First-principles data

m-HfO2, complex of interstitial F and Hf-site Zr (F_i–Zr_Hf), charge -1, atom: O with 2 Hf at 2.06 to 2.12 Å, 1 Zr at 2.10 Å, 1 F at 2.26 Å and 2 O at 2.46 to 2.65 Å, 2.1 Å from the defect / PBEsol ΔSCF on r²SCAN geometries (remark: such values missed their lab check) / core-level O 1s binding-energy shift (relative to the same site in the perfect crystal) -0.57 eV / core-level O 1s binding-energy shift (relative to the mean over O's sites in the perfect crystal) -0.81 eV